DFT results

Sr_Si in Si (charge +1, 1 unpaired electron, Sr relaxed off the site) was studied in DFT-HSE06 (remark: rough, as its spin state depends on the k-points), where its distance from Sr to Si (the nearest Si among the neighbors of Sr and of its starting site) equals 2.93 Å, its distance from Sr to Si (the 2nd nearest Si among the neighbors of Sr and of its starting site) equals 2.96 Å and its distance from Sr to Si (the 3rd to 4th nearest Si among the neighbors of Sr and of its starting site) equals 3.05 Å.